Compound & Space group & System & Theory & Remark & Result & experiment \\
\hline
Ba5MgAg2 & I4/mcm & - & DFT-r2SCAN & - & formation energy -0.15 eV per atom & - \\
SrF & P4/nmm & - & r2SCAN+rVV10 & - & mean Bader basin volume (Sr) 36.8 Å³; mean Bader basin volume (F) 16.3 Å³ & - \\
ordered Hf$_{0.2}$Zr$_{0.8}$Ru & P4/mmm & - & DFT-r2SCAN & - & reflectance (450 nm) 48 %; reflectance (550 nm) 50 %; reflectance (633 nm) 53 %; reflectance (650 nm) 54 % & - \\
beta-tin selenide & - & - & r2SCAN+rVV10 & - & electrons per atom (filled shells, Sn 5s) 1.8; band centre from the valence band top (filled shells, Sn 5s) -6.05 eV; electrons per atom (filled shells, Sn 5p) 1.8; electrons per atom (filled shells, Se 4p) 4.5; band centre from the valence band top (filled shells, Se 4p) -3.05 eV & - \\
SrCa$_{2}$Mg$_{9}$ & R$\bar{3}$m & - & DFT-r2SCAN & - & mean Bader basin volume (Sr) 24.0 Å³; mean Bader basin volume (Ca) 18.3 Å³; mean Bader basin volume (Mg) 30.4 Å³ & - \\
Rb$_{4}$IO$_{6}$ & R$\bar{3}$c & - & DFT-r2SCAN & - & states at the Fermi level per eV per atom of its element (I 5p) 0.00; states at the Fermi level per eV per atom of its element (O 2p) 1.06 & - \\
Ti$_{4}$RuIr$_{3}$ & Fmmm & - & DFT-r2SCAN & - & mean Bader charge (Ti) 1.52 e; mean Bader charge (Ru) -1.11 e; mean Bader charge (Ir) -1.66 e & - \\
fcc argon & - & - & r2SCAN+rVV10 & - & energy above hull 0.0 meV/atom; cohesive energy 0.11 eV/atom; density 1.90 g/cm³ & cohesive energy = 0.08 eV per atom (solid, 0 K), density = 1.771 g/cm³ (fcc, 0 K) \\
ordered Rb$_{1.5}$Li$_{0.5}$MnBr$_{4}$ & P$\bar{3}$m1 & - & DFT-HSE06 & - & calculated least direct gap 4.78 eV & - \\
Cu$_{13}$As$_{2}$ & P$\bar{1}$ & - & DFT-r2SCAN & - & states at the Fermi level 0.28 per eV per atom & - \\
Hf$_{3}$CuZn$_{8}$ & R3m & - & DFT-r2SCAN & - & magnetic moment 0.15 μB per atom & - \\
Lu$_{5}$Ir$_{4}$Si$_{10}$ & P4/mbm & - & DFT-r2SCAN & - & mean Bader basin volume (Lu) 14.0 Å³; mean Bader basin volume (Ir) 24.1 Å³; mean Bader basin volume (Si) 15.9 Å³ & - \\
Na$_{5}$AgO$_{4}$ & C2/m & - & DFT-r2SCAN & - & mean Bader charge (Na) 0.84 e; mean Bader charge (Ag) 0.94 e; mean Bader charge (O) -1.29 e & - \\
Y$_{6}$Ni$_{2}$Ir & Immm & 193Ir nuclear gamma resonance (NGR) spectrum & DFT-r2SCAN & - & mean isomer shift against Ir metal 1.65 mm/s & - \\
MgPd$_{5}$As & P4/mmm & - & DFT-r2SCAN & - & nearest neighbours (Pd–As) 2.49 Å; nearest neighbours (Mg–Pd) 2.81 Å & - \\
RbBaBr$_{3}$ & Pnma & - & r2SCAN+rVV10 & - & formation energy -2.31 eV per atom & - \\
RbCo$_{2}$SbCl$_{8}$ & R$\bar{3}$ & - & r2SCAN+U+rVV10 & - & distance to the next valence band of its spin 0.08 eV & - \\
La$_{6}$BiO$_{12}$ & R$\bar{3}$ & - & DFT-r2SCAN & - & Curie temperature 80 K; mean field temperature 115 K; Curie Weiss temperature 115 K; magnon bandwidth 728 meV & - \\
Sr2ScHfAs4 & P2/m & - & r2SCAN+rVV10 & - & bulk modulus 70 GPa & - \\
NiSbAs & Pmn21 & - & DFT-r2SCAN & metallic, and in good metals electrons carry most of the heat & bulk over shear modulus 2.01; longitudinal sound speed 4.88 km/s; transverse sound speed 2.67 km/s; mean sound speed 2.97 km/s; Debye temperature 334 K; minimum lattice thermal conductivity 0.81 W/(m K) & - \\
Sc2TeSe & P-6m2 & - & DFT-r2SCAN & - & elastic constant (C11) 113 GPa; elastic constant (C12) 34.6 GPa; elastic constant (C13) 65.1 GPa; elastic constant (C33) 137 GPa; elastic constant (C44) 67.2 GPa & - \\
BiCuMo$_{2}$O$_{8}$ & P1 & - & r2SCAN + SOC & - & valence spin splitting 11 meV; conduction spin splitting 24 meV & - \\
KIr$_{2}$As$_{2}$ & I4/mmm & - & DFT-r2SCAN & - & resistivity times mean free path along worst axis 111 ×10⁻¹⁶ Ω m² & - \\
BiGaTe & Cm & - & r2SCAN+rVV10 shifted to the HSE06 gap & - & calculated onset above band gap 0.14 eV; onset of direct absorption at 10 per μm 2.21 eV; direct absorption at 589 nm 6.5 per μm; efficiency of an ideal solar cell 0.5 μm thick by direct absorption 27.0 % & - \\